{"formula": "Cd2F8KRh", "sg": "P2/m, monoclinic", "xc": "r2SCAN", "cell volume per atom [Å3/atom]": 14.7}